Computed values

When Ca2SnO4 (Pbam) (-1.5% biaxial strain in the (001) plane) is calculated with HSE06 hybrid DFT, the wavenumber of the lowest-lying optical phonon at the Brillouin zone centre (negative if imaginary) is 109.5 cm-1.
We ran rVV10 on Sr2CuZn (R3m) (on the lattice of Ba2CuZn) and found that its wavenumber of the lowest-lying optical phonon at the Brillouin zone centre (negative if imaginary) is 60.72 cm-1.
When rhombohedral Rb2BrI (R-3m, #166) is calculated with BEEF-vdW, the wavenumber of the lowest-lying optical phonon at the Brillouin zone centre (negative if imaginary) is 54.59 cm-1.
When Ti2W (I4/mmm) is calculated with r2SCAN meta-GGA, the wavenumber of the lowest-lying optical phonon at the Brillouin zone centre (negative if imaginary) is 164.4 cm-1.
We ran BEEF-vdW on trigonal HgAlTeI (P3m1, #156) and found that its wavenumber of the lowest-lying optical phonon at the Brillouin zone centre (negative if imaginary) is 10.03 cm-1.
We ran PET-OMat-S (machine-learned potential) on tetragonal V2Pd3 (I4/mmm, #139) and found that its wavenumber of the lowest-lying optical phonon at the Brillouin zone centre (negative if imaginary) is 86.36 cm-1.
We ran HSE06 hybrid DFT on tetragonal Ir6SiGe (I-42m, #121) ([001] axis strained uniaxially by +0.75%) and found that its wavenumber of the lowest-lying optical phonon at the Brillouin zone centre (negative if imaginary) is 68.50 cm-1.
When rhombohedral GaAl4P4Bi (R3m, #160) is calculated with PET-OMat-S (machine-learned potential), the wavenumber of the lowest-lying optical phonon at the Brillouin zone centre (negative if imaginary) is 37.22 cm-1.
When orthorhombic LaRu2RhB2 (Cmmm, #65) is calculated with DFT (PBEsol), the wavenumber of the lowest-lying optical phonon at the Brillouin zone centre (negative if imaginary) is 74.10 cm-1, the λ_ep is 0.492 and the mean free path l_e of conduction electrons at room temperature is 5.367 nm.
When perovskite BiInO3 (Pna2_1, #33) is calculated with r2SCAN meta-GGA, the wavenumber of the lowest-lying optical phonon at the Brillouin zone centre (negative if imaginary) is 62.71 cm-1, the mean electronic dielectric constant ε_∞ is 5.437 and the zero-frequency electronic refractive index (directional average) is 2.332.
When monoclinic YScC (P2/m, #10) is calculated with PET-OMat-S (machine-learned potential), the wavenumber of the lowest-lying optical phonon at the Brillouin zone centre (negative if imaginary) is 125.0 cm-1.
We ran DFT (PBEsol) on trigonal ZrWNb2N4 (P3m1, #156) and found that its wavenumber of the lowest-lying optical phonon at the Brillouin zone centre (negative if imaginary) is 90.09 cm-1, its phonon-limited in-plane resistivity ρ_ab at room temperature is 59.20 micro-ohm cm, its c-axis resistivity due to electron-phonon scattering at room temperature is 165.3 micro-ohm cm, its λ_ep is 1.129 and its mean free path l_e of conduction electrons at room temperature is 2.476 nm.
We ran EAM (force field) on hcp Al (shear strain of +2.4% between the [1-100] and [0001] directions) and found that its wavenumber of the lowest-lying optical phonon at the Brillouin zone centre (negative if imaginary) is 120.2 cm-1.
We ran r2SCAN meta-GGA on monoclinic Ba2SiS4 (P2_1/m, #11) and found that its wavenumber of the lowest-lying optical phonon at the Brillouin zone centre (negative if imaginary) is 58.07 cm-1.
When trigonal InAlP2 (P3m1, #156) (under biaxial strain of +3% in the (0001) plane) is calculated with DFT (PBEsol), the wavenumber of the lowest-lying optical phonon at the Brillouin zone centre (negative if imaginary) is 75.25 cm-1, the Tr(κ_L)/3 at room temperature is 32.30 W/(m·K), the lattice thermal conductivity perpendicular to the c axis at room temperature is 36.47 W/(m·K), the κ_ph ∥ c at room temperature is 23.94 W/(m·K) and the mean phonon thermal conductivity κ_ph at room temperature, excluding phonon-isotope scattering is 32.39 W/(m·K).
We ran HSE06 hybrid DFT on La2InGaO6 (R-3) and found that its wavenumber of the lowest-lying optical phonon at the Brillouin zone centre (negative if imaginary) is 41.99 cm-1.